r2SCAN run on polar orthorhombic (Pca21) Hf0.5Zr0.5O2 with Al on 3.12% of the cation sites and H on 1.56% of the anion sites, stress-free, one quasi-random Zr16Hf15AlO63H cell, uniform polarization reversal with the polar and spacer layers swapping roles (remark: not checked against measurements; another path to the same state is lower) finished: polarization reversal barrier = 76.3 meV per formula unit
LAK on r²SCAN geometries run on amorphous Ga2O3, O atom (bonded to 3 Ga at 1.86 to 1.93 Å) (the lower in coupling of 2 such), pristine, quenched model 6 (remark: such values missed their lab check; a learned potential made the glass) finished: ¹⁷O QCC (C_Q) = 5.14 MHz
ωB97X-D3(BJ) run on Sc(CH3O)Cl2···CH3OH precursor complex on the gas-phase protolysis pathway to Sc(CH3O)2Cl + HCl, spin multiplicity 1 finished: d(H–Cl) for the bond formed by the reaction = 2.90 Å, Mayer bond order (MBO) of the H–Cl bond created during the reaction = 0.00
r²SCAN+rVV10 run on hydroxylated m-ZrO2(-111), 2.3 terminal OH, 2.3 bridging OH and 2.3 H2O nm⁻², etch step *Zr + *OH + HF(g) + NH3(g) → *Zr-F + H2O(g) + NH3(g) (HF turning OH into H2O, with NH3 as the proton's relay), 1.33 nm² surface cell (remark: not checked against measurements; the product is barely a minimum) finished: reaction energy from separated reactants to adsorbed products = -2.15 eV
HISS run on monoclinic HfO2 (P2_1/c), Mg–H complex (Mg_Hf–H_i), overall spin moment 1 μB when the defect charge is 0, 0 μB when it is -1 (remark: one charge is never the lowest (negative U); from an extrapolated curve; such barriers missed their lab check, and real ones can be far lower) finished: Marcus barrier for electron capture in charge state 0 = 2.17 eV
transition-state theory on RPBE//r²SCAN+rVV10 run on clean Ta(110), reaction BCl3 → BCl2* + Cl* (dissociative adsorption), 1.23 nm² surface cell (remark: r2SCAN+rVV10 missed its lab check on barriers) finished: base-10 logarithm of the rate constant (s⁻¹) at 100 °C, with the adsorbed state as the initial state = 11.4, base-10 logarithm of the rate constant (s⁻¹) at 200 °C, with the adsorbed state as the initial state = 11.7
r2SCAN run on amorphous gallium-zinc oxide (1:5 Ga:Zn), O atom (bonded to 2 Ga and 1 Zn; 3.14 Å from the defect) at interstitial H (charge -1; as H on metal; nearest metals Zn at 1.5 Å, Zn at 2.0 Å, Zn at 2.7 Å, Zn at 2.8 Å and Zn at 3.0 Å) (remark: not checked against measurements; a learned potential made the glass; usually not the lowest form at this charge; without the cell's charged background, about 0.2 eV higher per unit of positive charge; with the core hole its sign may differ) finished: O 1s binding energy shift in the initial-state approximation, relative to the O mean in the pristine film = -0.03 eV, initial-state O 1s core-level binding energy shift relative to the same atom in the defect-free structure = 0.06 eV
harmonic transition-state theory on RPBE//rev-vdW-DF2 run on the reaction SiH4* → SiH3* + H* on Ni/Si-terminated NiSi(111) precovered with 1.7 CH2CHCH2 per nm², 1.16 nm² cell (remark: it may split as it lands; the reactant is unbound in this method, so this means little) finished: log10(k_1/s⁻¹), forward step, T = 200 °C = 11.8, log10(k_1/s⁻¹), forward step, T = 300 °C = 11.8, log10(k_1/s⁻¹), forward step, T = 400 °C = 11.9
PBEsol on r²SCAN geometries run on interstitial Ir in phosphosilicate glass, one P to every eight Si, q = 0, average of the lowest-energy sites of the cells (remark: not checked against measurements; the glass is a bond-switching model) finished: insertion energy relative to bulk Ir = 4.57 eV, solution energy relative to a free Ir atom = -3.80 eV
DLPNO-CCSD(T)/CBS//B3LYP-D4 plus ωB97M-V/SMD solvation run on H3O⁺-assisted aqueous reaction of HF with the low-k SiOCH model cluster Si(OSiH3)2(CH3)-OSiH3 that breaks the Si–O bond, associative mechanism, 3 additional explicit waters, preformed etchant complex at 1 mol/L (remark: this method missed its lab check) finished: G(reactant complex) − G(separated reactants) at 25 °C = 34.7 kJ mol⁻¹, free energy of TS1 with respect to the isolated reactants at 25 °C (Si–F formation with 2 H transfers) = 95.8 kJ mol⁻¹, free energy of intermediate 1 (adduct) at 25 °C with respect to the separated reactants = 93.1 kJ mol⁻¹, Gibbs energy ΔG of the 2nd intermediate (addition complex) relative to the infinitely separated reactants at 25 °C = 62.3 kJ mol⁻¹, ΔG(separated reactants → product complex) at 25 °C = 21.6 kJ mol⁻¹
binary-encounter-Bethe (BEB) theory on Hartree-Fock orbitals with an ωB97M-V threshold run on gaseous LaH(NMe2)2, name: bis(dimethylamido)hydridolanthanum (remark: not checked against measurements) finished: total electron-impact ionization cross section at 50 eV = 21.0 Å², total electron-impact ionization cross section at 70 eV = 22.0 Å², total electron-impact ionization cross section at 100 eV = 21.3 Å², total electron-impact ionization cross section at 200 eV = 16.7 Å², total electron-impact ionization cross section at 500 eV = 9.72 Å², total electron-impact ionization cross section at 1000 eV = 5.87 Å²
LAK on r²SCAN geometries run on amorphous indium-zinc oxide (2:1 In:Zn), In atom (bonded to 5 O at 2.07 to 2.39 Å), pristine, quenched model 5 (remark: such values missed their lab check, which had only other elements; a learned potential made the glass) finished: nuclear quadrupole interaction constant C_Q(¹¹⁵In) = 142 MHz
transition-state theory on PBEsol run on single Co adatom on Al(111) with Bi in a quarter of its top layer (remark: not checked against measurements; the adatom is metastable, as it's lower once it enters or rearranges the surface; the adatom is partly embedded, or the surface buckles under it; the added element's arrangement is assumed; the prefactor is assumed, and may be tenfold off; only a scale, as the barrier is under 3 kT) finished: rate per path of the adatom exchange mechanism with a surface-layer atom at 250 °C = 5.5e+11 s⁻¹, rate per path of the adatom exchange mechanism with a surface-layer atom at 400 °C = 1.4e+12 s⁻¹
RPBE run on Ru (P6_3/mmc), ordered alloy with iridium at a site fraction x = 1/16 on the ruthenium sublattice, Ru15Ir (P-6m2), uncharged cell, stretched in the [0001] direction with all other strains free to relax (remark: not checked against measurements; earlier instabilities weren't tested; the pure host has one before its peak) finished: theoretical tensile strength, taken at the first true-stress peak = 39.1 GPa, engineering strain at the peak of the tensile stress–strain curve = 11.2 %
RPBE-D3//r²SCAN+rVV10 run on acetylacetone (enol) adsorbed on hydroxylated tetragonal SrTiO3(001), SrO-ended, with 3.3 OH that bridge two Sr and 3.3 lattice OH per nm², coverage 0.83 per nm², reacted: split into C5H7O2 (on Sr) and H (on O), 1 O-H bond opened (remark: not checked against measurements; the real surface's reconstruction is left out; the surface is metastable, as it has a lower form; other products may be lower) finished: E_ads for reactive adsorption from the gas phase (negative if exothermic) = -1.76 eV
rev-vdW-DF2 run on reaction Co(acac)3* → Co(CH3C(O)CHC(CH2)O)(acac)2* + H* on Co/Si-terminated CoSi(100) precovered with 5.1 Cl per nm², 1.56 nm² cell, acac: acetylacetonate finished: length of the breaking C-H bond in the transition state = 1.61 Å, imaginary frequency of the transition state (magnitude, rigid slab) = 869 1/cm, net QTAIM charge on the adsorbate in the transition state = -0.77 e, E_ZPE(TS) − E_ZPE(IS) = -0.16 eV
rev-vdW-DF2 run on bare CoSi2(111), ending in a Si-Co-Si trilayer, ordered monolayer of the carboxylic acid C19H38O2 (R-COOH → RCOO* + ½ H2, R = octadecyl), 4.1 molecules per square nanometre, with 2 in the computational cell finished: number of gauche dihedrals in the tail chains = 0 per cell, average number of molecule–surface bonds = 2 per molecule, mean O_ads–Si_surf bond length = 1.84 Å, length of the bond between the molecule's oxygen atom and the surface cobalt atom = 2.00 Å
rev-vdW-DF2 run on α-Al2O3(0001) (hydroxylated, 15.3 μ-OH/nm²), ordered monolayer of the aminosilane C15H36N2Si (O-H* + R-SiMe2(NMe2) → O-SiMe2R* + HNMe2, R = 11-aminoundecyl) (remark: not checked against measurements; a small difference, which magnifies errors) finished: differential reaction energy per molecule from 2.04 to 2.56 molecules/nm² (negative = favorable) = -0.7 eV, differential reaction energy per molecule from 2.56 to 3.41 molecules/nm² (negative = favorable) = 2.3 eV
transition-state theory with Eckart tunneling on PBE0-D3(BJ)//ωB97X-D3(BJ) run on the gas-phase ligand exchange Ru(CH3)Cp(CO)2 + Al(CH3)3 → Ru(CH3)2(CO)2 + Al(CH3)2Cp (remark: not checked against measurements; in ωB97M-V at 300 °C it's limited by the products' separation, so only an upper bound) finished: common logarithm of the high-pressure limiting rate coefficient in cm³ molecule⁻¹ s⁻¹ at 100 °C = -35.6, common logarithm of the high-pressure limiting rate coefficient in cm³ molecule⁻¹ s⁻¹ at 200 °C = -29.6, common logarithm of the high-pressure limiting rate coefficient in cm³ molecule⁻¹ s⁻¹ at 300 °C = -25.8, common logarithm of the high-pressure limiting rate coefficient in cm³ molecule⁻¹ s⁻¹ at 400 °C = -23.7
transition-state theory on rev-vdW-DF2 with r²SCAN+rVV10's prefactor run on P adatom on bare AlN(10-10) (remark: the same calculation in r2SCAN+rVV10 missed its lab check on barriers) finished: k_hop,2 per path, second-easiest direction (T = 25 °C) = 4e-22 s⁻¹, k_hop,2 per path, second-easiest direction (T = 100 °C) = 3.8e-15 s⁻¹, k_hop,2 per path, second-easiest direction (T = 250 °C) = 3.5e-07 s⁻¹, k_hop,2 per path, second-easiest direction (T = 400 °C) = 0.0091 s⁻¹
G0W0@ωB97X-D3(BJ)//ωB97X-D3(BJ) run on gaseous Cu(acac), name: (acetylacetonato)copper (remark: not checked against measurements) finished: ionisation energy of occupied level 19, counted from the highest, degenerate levels grouped = 22.4 eV, ionisation energy of occupied level 20, counted from the highest, degenerate levels grouped = 23.8 eV, ionisation energy of occupied level 21, counted from the highest, degenerate levels grouped = 24.5 eV, ionisation energy of occupied level 22, counted from the highest, degenerate levels grouped = 31.3 eV
HSE06 at r²SCAN's lattice run on HfZrO4 (Pc), N–W complex (NO–WHf), orthorhombic (polar), (001) planes occupied alternately by Hf and Zr, defect charge 0, O site with CN = 3, C1 local symmetry finished: N–W bond length at the defect = 1.768 Å
ωB97M-V//ωB97X-D3(BJ) run on the gas-phase protolysis W(CH3)6 + HBr → W(CH3)5Br + CH4 finished: Eckart tunnelling factor κ at 100 °C for the highest TS = 1, Eckart tunnelling factor κ at 200 °C for the highest TS = 1, Eckart tunnelling factor κ at 300 °C for the highest TS = 1, Eckart tunnelling factor κ at 400 °C for the highest TS = 1
HSE06 on r²SCAN geometries run on amorphous In-Ga-Zn oxide (In:Ga:Zn = 2:1:3), O atom (bonded to 1 In and 3 Zn; 3.28 Å from the defect) at an O vacancy holding one H (charge -1; as H on metal; the missing O was bonded to 1 In and 3 Zn; nearest metals In at 1.6 Å, Zn at 2.0 Å, Zn at 2.0 Å, Zn at 2.2 Å and Zn at 3.1 Å) (remark: such values missed their lab check; a learned potential made the glass; it may ionize in a larger cell; metals trap two of the electrons, and in HSE06 such forms are almost never as stable as charge +1) finished: ¹⁷O QCC (C_Q) = 0.93 MHz